Simulation summary

Compound & Symmetry & System & Method & Result \\
\hline
monoclinic ZrHfI$_4$Cl$_4$ & P2 & - & PBE+D3(BJ) & formation energy from the elements -1.58 eV per atom \\
rhombohedral ordered SnS$_{0.2}$Se$_{0.8}$ & R$\bar{3}$m & under biaxial strain of -0.5% in the (0001) plane & GGA-PBEsol & computed electronic band gap 0.00 eV \\